Simulation summary

HgCs (P$\bar{1}$) by r2SCAN+rVV10 → shear modulus G 3 GPa, E-modulus 9 GPa
strontium nitrate (111) surface (Pa$\bar{3}$) by r²SCAN → surface energy σ 0.3 J/m2
NiMnAs (010) surface (Pnma), slab: large by RPBE → RPBE-calculated oxygen adsorption energy ΔE_O* -0.50 eV
PbZr2O2 (I4/mmm) by r2SCAN+rVV10 → net magnetization 0.0 Bohr magnetons per atom
Tl$_2$Zr$_6$O (Fm$\bar{3}$m) by r²SCAN → net magnetization 0.0 Bohr magnetons per atom
ZrSrTeO$_6$ (P312) by HSE → calculated VBM–CBM gap 4.7 eV
Pb$_{11}$Cs$_{12}$GeBr$_{24}$Cl$_{12}$ (P1) by r²SCAN → calculated VBM–CBM gap 3.3 eV
monoclinic Tm$_2$PdAs (P2$_1$/m, No. 11) by r²SCAN → bulk modulus B$_0$ 97 GPa
stannite CdCu$_2$SiTe$_4$ by r2SCAN+rVV10 → average volume per atom 28 Å3/atom
Ga$_2$CuLiTe$_4$ (100) surface (I$\bar{4}$) by r2SCAN+rVV10 → surface energy σ 0.6 J/m2
CuAuGa2O4 (P-6m2) by r²SCAN → density 8.40 g/cm^3, E$_{hull}$ (compound itself excluded from the hull) 77 meV atom⁻¹, cohesive energy of the solid 4.46 eV per atom
VNa$_3$Se$_4$ (I$\bar{4}$3m) by r²SCAN → net magnetization 0.0 Bohr magnetons per atom